First-principles data

yttrium and silicon co-doped monoclinic ZrO2 (P21/c) on 12.5% and 6.25% of cation sites respectively, with 3.12% of O sites vacant for charge compensation, cell and ions relaxed to zero stress, single Zr26Y4Si2O62 SQS cell
functional: r2SCAN+rVV10
remark: the monoclinic phase is strongly distorted
mean net Bader charge of Y: 2.25 e
mean net Bader charge of Zr: 2.67 e
mean net Bader charge of Si: 3.30 e
mean net Bader charge of O: -1.37 e